Simulation summary

Pca2₁ Hf0.5Zr0.5O2 with 6.25% Ti on the cation sites, (001) thin film, in-plane biaxial strain -1%, one Hf15Zr15Ti2O64 quasirandom supercell, homogeneous ferroelectric switching with the path passing through the tetragonal polymorph by HSE06 on r2SCAN+rVV10 geometries (remark: not checked against measurements) -> switching barrier 60.6 meV per formula unit
anatase TiO2, substitutional Sn impurity at the Ti site (Sn_{Ti}), charge +1, spin 1/2, about C2v symmetry, nucleus: Sn with 6 O at 2.00 to 2.19 Å, part of the defect, 2.19 Å from the atom with the most spin by DD-PBE0 on HSE06 geometries -> net spin on the atom (in its Voronoi cell) -0.004 electrons
gaseous GeH2(NH3), name: amminedihydridogermanium by CCSD(T)//ωB97X-D3(BJ) (remark: not checked against measurements) -> vertical ionization energy 7.98 eV, adiabatic ionization energy 7.36 eV, adiabatic electron affinity (the anion is in loosely held pieces) 0.41 eV, anion vertical detachment energy (the anion is in loosely held pieces) 1.29 eV
B_Al–Sc_Al defect pair at the (11-20) 180° domain wall in wurtzite AlN, armchair inversion DW, two-site defect carrying charge 0 at (0.333, 0.667, 0) and (-0.333, 0.333, -0.5) in the high-symmetry nonpolar cell, 1 per 107 Å² of DW by r2SCAN+rVV10 -> shortest bond of Sc (in its preferred domain) 2.03 Å, Bader charge of Sc (in its preferred domain) 1.89 e